Simulation summary

## TiCoNiZn (space group #216), substitutional Pt impurity at the Co site (Pt_Co), substitution level 1/8
DFT-HSE06 results
density of electronic states g(E) within roughly 0.4 eV on either side of the Fermi level: 0.576 states/eV per atom

## Mg2VO4 (space group Fd-3m), Br substituting for O, 1 in 16
DFT-HSE06 results
density of electronic states g(E) within roughly 0.4 eV on either side of the Fermi level: 0.000 states/eV per atom
total magnetization of the cell: 5 μ_B
max. atomic spin moment ms: 1.534 μ_B

## La2Ru3Co (space group #166), neutral La antisite on the Co site (La_Co), 24-site supercell
DFT-PBEsol results
density of electronic states g(E) within roughly 0.4 eV on either side of the Fermi level: 1.234 states/eV per atom
total magnetization of the cell: 0.000 μ_B
max. atomic spin moment ms: 0.000 μ_B

## TiCr (space group P63/mmc), Fe substituting for Cr, 1 in 18
r2SCAN+rVV10 results
density of electronic states g(E) within roughly 0.4 eV on either side of the Fermi level: 1.144 states/eV per atom